compound; system; method; remark; result
amorphous Ga-Zn-O with Ga:Zn = 1:1; O atom (bonded to 2 Ga and 2 Zn at 1.92 to 2.04 Å), defect-free, quenched sample 2; r2SCAN with semicore states; "such values missed their lab check; a learned potential made the glass"; ¹⁷O quadrupolar coupling constant C_Q 2.92 MHz
ligand exchange reaction [Ga(H2O)6]³⁺ + NCS⁻ → [Ga(NCS)(H2O)5]²⁺ + H2O in water; ligand, in any protonation state: thiocyanate; ωB97M-V/SMD//B3LYP-D4 with 12 explicit outer waters; "this method missed its lab check; the method's mean absolute error on like measurements is 1.8 log units"; "base-10 logarithm of the binding constant K at 25 °C -2.9; standard Gibbs energy of reaction (ΔrG°) at 25 °C 16.3 kJ mol⁻¹"